First-principles data

formula, symmetry, case, functional, remark, result
Zr2N2BrI, Pmm2, -, HSE06+D3(BJ), -, ΔEf -1.85 eV/atom
rhombohedral Mg3IrO6, "R-3, #148", ε_biax = -2% in the (0001) plane, r2SCAN meta-GGA, -, spectral reflectance at 589 nm 30.08 %; n at 589 nm 1.726; k (589 nm) 1.563; n at 193 nm 2.229; k (193 nm) 1.315
rhombohedral BaNiGe2, "R-3m, #166", -, MACE-MPA-0 (machine-learned potential), -, bulk modulus B0 62 GPa
hexagonal ScTl3C3, "P6_3/mmc, #194", -, GGA-PBEsol, -, average DOS within approximately ±0.4 eV of the Fermi level 0.214 states/eV per atom; arithmetic mean of the Voigt and Reuss shear moduli 43.34 GPa; VRH-averaged elastic modulus E 112.5 GPa; elastic stiffness constant C11 192.2 GPa; elastic stiffness constant C12 102.5 GPa; elastic stiffness constant C13 51.04 GPa
Cr3Si-type V3Ge, -, under +1.8% shear between [110] and [001], HISS, -, average DOS within approximately ±0.2 eV of the Fermi level 0.755 states/eV per atom; elastic strain energy 0.383 meV per atom; shearing stress 0.724 GPa
rhombohedral FrCs2Ag3Sb2, "R-3m, #166", -, r2SCAN meta-GGA, -, θD from elastic constants 111.6 K
orthorhombic CoPt2Cu2Al, "Fmm2, #42", P = 6 GPa, DFT-LDA, -, average DOS within approximately ±0.2 eV of the Fermi level 0.817 states/eV per atom; spin polarization P close to the Fermi level -24.78 %; largest atomic spin magnetic moment 0.821 μ_B
tetragonal ZrTiSn2Se2, "P4mm, #99", -, GGA-PBEsol, -, mean atomic volume 20.5 Å3/atom
ZrScGa4, P6/mmm, -, BEEF-vdW, -, average DOS within approximately ±0.2 eV of the Fermi level 0.321 states/eV per atom
tetragonal CuC4N6, "P4_2/mnm, #136", at the lattice parameters of MnC4N6, GGA-PBEsol, -, arithmetic mean of the Voigt and Reuss shear moduli 8.27 GPa; VRH-averaged elastic modulus E 21.20 GPa; elastic stiffness constant C11 5.69 GPa; elastic stiffness constant C12 5.16 GPa; elastic stiffness constant C13 10.75 GPa; elastic stiffness constant C33 179.1 GPa
tetragonal BaAg2AlSe4, "I-42m, #121", -, PET-OMAD-S (machine-learned potential), -, lowest q = 0 optical phonon frequency ν_opt (minus sign if imaginary) -49.62 1/cm
cubic Ir2ZnGa, "Fm-3m, #225", -, HSE06 hybrid DFT, -, average DOS within approximately ±0.2 eV of the Fermi level 0.176 states/eV per atom; mean magnitude of the group velocity on the Fermi surface 13.14 10⁵ m/s
ThCr2Si2-type LaCo2Si2, I4/mmm, -, DFT-LDA, -, average DOS within approximately ±0.4 eV of the Fermi level 0.788 states/eV per atom
Ba3In2As2P2, Cm, -1.5% biaxial strain in the (001) plane, r2SCAN meta-GGA, -, computed min. direct gap 0.594 eV
MgCdZnSe3, P63mc, at 6 GPa, evGW0@r²SCAN, -, computed min. direct gap 2.713 eV; median photon energy of the optical transitions 7.315 eV
Sr3CaAu6Ag2, F222, at 0.5 GPa, r2SCAN meta-GGA, -, unit-cell edge length a 7.613 angstrom; cell length b 9.508 angstrom; unit-cell edge length c 16.36 angstrom; density 9.535 g/cm3; average distance from each atom to its closest neighbor 2.899 angstrom; min. Ca–1NN distance 3.255 angstrom
trigonal Hg3SiS2F6, "P-3m1, #164", -, HSE06+D3, -, computed Eg 4.49 eV
cubic Mg2Y6N, "Fm-3m, #225", -, HSE06 hybrid DFT, -, ΔEf -0.44 eV/atom
RbBaRhF6, F-43m, -, PET-MAD-S 1.6 (machine-learned potential), -, mean atomic volume 15.6 Å3/atom
monoclinic ZrTaSn2Te8, "P2/m, #10", -, r²SCAN+rVV10, doubtful: it includes the strain energy of another functional's geometry, ΔEf -0.42 eV/atom
rhombohedral Sr3Sn2GeF18, "R32, #155", -, GW (G0W0 from r²SCAN), -, lowest photon energy hν with α ≥ 10 μm⁻¹ 10.85 eV; spectral reflectance at 589 nm 2.090 %; n at 589 nm 1.338; k (589 nm) 0.000; n at 193 nm 1.379; k (193 nm) 0.000
orthorhombic Sc2TaNbO8, "Pnc2, #30", P = 4 GPa, HSE06 hybrid DFT, -, computed Eg 4.53 eV
tetragonal WNi8, "I4/mmm, #139", +1.2% uniaxial deformation along [100], MEAM (force field), -, mean atomic volume 11.4 Å3/atom
triclinic C7H7ClO4, "P-1, #2", P = 2 GPa, rVV10, without LO-TO splitting, ω_max(Γ) 3417 1/cm
hexagonal Pb3Si3N8, "P-6, #174", at the lattice parameters of Ge3Si3N8, HSE06 hybrid DFT, -, computed min. direct gap 1.569 eV
Pd3TaTeSe7, Pm, +2.4% uniaxial strain along [001], DFT-LDA, -, average DOS within approximately ±0.4 eV of the Fermi level 0.403 states/eV per atom
trigonal Co3CuMg2, "P3m1, #156", P = 4.5 GPa, r2SCAN meta-GGA, -, magnetic moment 0.82 μB/atom
MgCo2AsP, Fmm2, I4mm order, r2SCAN meta-GGA, -, unit-cell edge length a 5.372 angstrom; cell length b 5.373 angstrom; unit-cell edge length c 9.423 angstrom; density 6.058 g/cm3; average distance from each atom to its closest neighbor 2.345 angstrom
orthorhombic Zr8Co3Cu, "C222, #21", ε_biax = +0.5% in the (010) plane, MACE-MPA-0 (machine-learned potential), -, mean atomic volume 18.7 Å3/atom
BaGd2Se3, C2/m, -, GGA-PBEsol, -, ΔEf -1.97 eV/atom
Mo3Co2Cu3, P-62m, -, r2SCAN meta-GGA, -, density 9.404 g/cm3; average distance from each atom to its closest neighbor 2.508 angstrom; unit-cell edge length a 6.823 angstrom; unit-cell edge length c 2.612 angstrom; mean bond length between the Mo site and its 12 nearest neighbours 2.635 angstrom
monoclinic Pt5Se9Te, "Cm, #8", -3.6% uniaxial deformation along [001], rev-vdW-DF2, -, computed Eg 0.00 eV